Simulation summary

1. dissociation of adsorbed O2 into 2 adsorbed O atoms on Ru(0001) at an O precoverage of 11.8 nm⁻², surface cell area 1.02 nm²: optB88-vdW//rev-vdW-DF2 (remark: the same calculation in rev-vdW-DF2 missed its lab check on clean surfaces' barriers; any barrier to entering the layer is left out) ETS relative to the gas-phase reactant -0.93 eV
2. MoCl5(ads) → MoCl4(ads) + Cl(ads) on Mo(110) at a NH precoverage of 5.3 nm⁻², surface cell area 1.12 nm²: optB88-vdW//rev-vdW-DF2 (remark: the same calculation in rev-vdW-DF2 missed its lab check on clean surfaces' barriers; the layer rearranges into a higher form than its reference, and a lower one may exist; further bonds break past the saddle) ETS relative to the gas-phase reactant -5.76 eV
3. reaction Rh(acac)(cod)* → Rh(cyclo[CH2CH2CHCHCH2CHCHCH])(acac)* + H* on Rh(111) precovered with 10.2 H per nm², 1.57 nm² cell, acac: acetylacetonate, cod: 1,5-cyclooctadiene: r²SCAN+rVV10//rev-vdW-DF2 (remark: the same calculation in rev-vdW-DF2 missed its lab check on clean surfaces' barriers; any barrier to entering the layer is left out; the slab's lower magnetic state isn't used) ETS relative to the gas-phase reactant -2.14 eV
4. *CH3CH(CH3)OH → *CH3CH(CH2)OH + *H on Ir(111) predosed with fluorine to 11.6 atoms nm⁻², surface cell area 1.03 nm²: RPBE//rev-vdW-DF2 (remark: any barrier to entering the layer is left out) ETS relative to the gas-phase reactant -0.14 eV